interstitial O at the Σ7 (321)[-111] symmetric tilt grain boundary in bcc W, 0.38 nm² of boundary per O atom, tensile test along the boundary normal at T = 0 K, in-plane lattice constants held fixed, 60-site bicrystal, shortest in-plane dimension 5.5 Å, boundary separation 13 Å, zero strain at the length of the solute-free bicrystal; r2SCAN; distance between the W-W neighbours that the load stretches most (at 0% strain): 3.10 Å; radius of the largest cavity at a strain of 0%, from its centre to the nearest nucleus: 2.1 Å